At the DFT (LDA) level, Pb3S2Te (space group No. 65) shows a ΔE vs. I4/mmm order of 6.249 meV atom⁻¹.